Calculated properties

crystal; symmetry; system; method; remark; result
tetragonal Al3Fe4Mn; P4/mmm; uniaxial [001] strain of +1%; r2SCAN; doubtful: it relaxed to a cell whose proportions differ from the given one's by over 8%; net magnetization 1.6 μ_B/atom
orthorhombic MoTi2N3; Immm; -; PET-OMat-S (machine-learned potential); -; lowest optical phonon frequency at Γ (imaginary shown as negative) -170.5 cm⁻¹